First-principles data

[r2SCAN with HSE06 band edges] Ag2BaMgO8V2 (P-3, No. 147), Ho-for-Ag substitution (remark: further charges may be stable; 4f levels left out): transition level above valence band (+2/+1) = 3.21 eV, transition level below conduction band (+2/+1) = 1.21 eV, transition level above valence band (+1/0) = 3.61 eV, transition level below conduction band (+1/0) = 0.82 eV